atomic Ni adsorbed on Al/Ni-terminated NiAl(110) precovered with 7.5 AlCl per nm², 0.94 nm² surface supercell
functional: rev-vdW-DF2
minimum adsorbate–surface Ni–Al distance: 2.41 Å
shortest bond between an Ni atom of the adsorbate and an Ni atom of the surface: 2.68 Å